Computed values

TbNiIn2 (Cmcm) / r2SCAN / bulk modulus 90 GPa
Ba5YS6 (C2/m) / r2SCAN+rVV10 / bulk modulus 53 GPa
Y2Co2IrB6 (Cmmm) / r2SCAN / bulk modulus 217 GPa
CaAg2RhF8 (P2/m) / r2SCAN / bulk modulus 38 GPa
ordered Zr0.6Ti0.4 (C2/c) / r2SCAN / bulk modulus 101 GPa
Zr2TiGa (P4/mmm) / r2SCAN / bulk modulus 102 GPa
HfTiC2 (P4/mmm) / r2SCAN / bulk modulus 247 GPa
Rb2NaNpF6 (P-1) / r2SCAN / bulk modulus 36 GPa
Y6P5S (C2/m) / r2SCAN / bulk modulus 92 GPa
Y2FeCo3Si4 (P-4m2) / r2SCAN / bulk modulus 156 GPa
MnSc2VO6 (P1) / r2SCAN+U / bulk modulus 172 GPa
V3Mn4Al (Pmmm) / r2SCAN / bulk modulus 99 GPa
LuAg4 (I4/m) / r2SCAN / bulk modulus 98 GPa
LaCu2InO4 (P-3m1) / r2SCAN / bulk modulus 115 GPa
CaNiMoO(PO4)2 (Pnma) / r2SCAN+U / bulk modulus 83 GPa
SrMg9Cu3 (C2/m) / r2SCAN / bulk modulus 46 GPa
Ca2Pd4GeSb3 (P-4m2) / r2SCAN / bulk modulus 88 GPa
CoFe2Se4 (C2/m) / r2SCAN / bulk modulus 30 GPa
Y5CuAg4 (P4/mmm) / r2SCAN / bulk modulus 73 GPa
Ag2P2O7 (C2/m) / r2SCAN / bulk modulus 86 GPa
SrRhAl4Si2 (P4/mmm) / r2SCAN / bulk modulus 95 GPa
C2H7NO3S (P21/c) / r2SCAN+rVV10 / bulk modulus 23 GPa
CaZn12 (I4/mmm) / r2SCAN / bulk modulus 82 GPa
LaN2 (C2/c) / r2SCAN / bulk modulus 107 GPa
Y4ScMg5 (P4/mmm) / r2SCAN / bulk modulus 46 GPa
Fe2CoB2 (Immm) / r2SCAN / bulk modulus 242 GPa
Ta4GaC2P (P-6m2) / r2SCAN / bulk modulus 222 GPa
ZrTiAuN (Cmcm) / r2SCAN / bulk modulus 187 GPa
SrAuGa2Al (Imm2) / r2SCAN / bulk modulus 72 GPa
MgRu4Sb12 (Im-3) / r2SCAN / bulk modulus 98 GPa
Ti2Mn3Ge (P63/mmc) / r2SCAN / bulk modulus 96 GPa
TbCo2B2 (I4/mmm) / r2SCAN / bulk modulus 157 GPa